| Formula | Symmetry | Case | Method | Remark | Work function [eV] |
|---|---|---|---|---|---|
| ScZrRuAg | P4mm | (110) surface, 6.7 Å film | HSEsol+SOC | - | 4.02 |
| Co₇Fe | P6̄m2 | (112̄0) surface plane, 6.1 Å film | HSE06 | - | 4.19 |
| ZnCuSrGe₂ | P4/nmm | (100) surface plane, 8.6 Å film | PBEsol | - | 3.86 |
| Zr₂N | I4₁/amd | (001) surface plane, 9.5 Å film | HSE06 | - | 3.28 |
| SnIn₄ | P4/nbm | (101) surface plane, 9.2 Å film | SG4 | - | 3.86 |
| Al₅RhRu₄ | - | (110) slab, about 9 Å thick ({310} on the underlying cubic axes), with Ga for the outermost Al | r2SCAN | - | 4.25 |
| TiGaAl | I41/amd | (001) surface, 12.0 Å film | LDA | - | 4.40 |
| ScYSi | I4/mmm | (100) surface plane, 4.2 Å film | PBEsol | - | 3.05 |
| ScLuO₂ | R3̄m | (112̄0) surface plane, 3.5 Å film | MS-B86bl | - | 2.41 |
| CoNbGe2 | P4/nmm | (100) surface, 9.2 Å film | PBEsol | - | 4.49 |
| Mo₂V | Cmcm | (010) surface plane, 19.5 Å film | vdW-DF2 | - | 4.76 |
| NiAgIn2 | Imm2 | (100) surface, 8.8 Å film | HSE06 | - | 4.02 |
| CuAg₃ | - | (110) slab, about 8 Å thick ({100} on the underlying cubic axes), with Au for the outermost Ag | N12 | - | 4.45 |
| Ni₃Pt₂Co | P3m1 | (112̄0) surface plane, 5.3 Å film | PBEsol | - | 4.93 |
| Ti₃SiC | - | (001) slab, about 12 Å thick (on the ordered crystal's own axes) | HSE06 | - | 4.08 |
| WZnAl2 | I-4m2 | (100) surface, 7.4 Å film | HSE06 | - | 4.18 |
| Ni₂Zr₂GeSb | I4̄2d | (110) surface plane, 4.2 Å film | HSE06 | - | 3.79 |
| YHf2N3 | P-3m1 | (11-20) surface, 6.5 Å film | r2SCAN | - | 3.08 |
| Ni₃Rh₂ | Immm | (001) surface plane, 12.8 Å film | HSE06 | - | 4.44 |
| UCuO4 | P21/c | (010) surface, 9.9 Å film | PBEsol | - | 6.19 |
| SnIr₂LaSb | P4/nmm | (100) surface plane, 6.6 Å film | HISS+SOC | - | 4.03 |
| molybdenum dioxide | - | (110) slab, about 10 Å thick | HSE06 | - | 5.44 |
| GaNbHf₂ | P4/mmm | (110) surface plane, 7.3 Å film | BEEF-vdW | - | 4.54 |
| ZnRhY | P6̄2m | (101̄0) surface plane, 6.1 Å film | MS-PBEl | - | 3.16 |
| AuPt₃Sb₈ | R3̄ | (0001) surface plane, 11.3 Å film | r2SCAN | - | 4.43 |
| RuIr2Co2 | - | (0001) film, about 10 Å thick (on the ordered crystal's own axes) | PBEsol+SOC | - | 5.51 |
| Pd₆MnV₂ | C2/m | (001) surface plane, 7.7 Å film | PBEsol | doubtful | 4.63 |
| BaPd2Ga | R-3m | (11-20) surface, 6.6 Å film | r2SCAN+SOC | - | 3.16 |
| InAu₃Sb₂ | I4/mmm | (110) surface plane, 11.2 Å film | vdW-DF | - | 4.63 |
| FeB4 | P63/mmc | (10-10) surface, 9.9 Å film | HSE06 | doubtful | 5.15 |
| AuNiPd₂ | R3̄m | (112̄0) surface plane, 4.1 Å film | r2SCAN | - | 4.79 |
| SnTaZr₂Se₈ | - | nanosheet | HSE06 | - | 5.48 |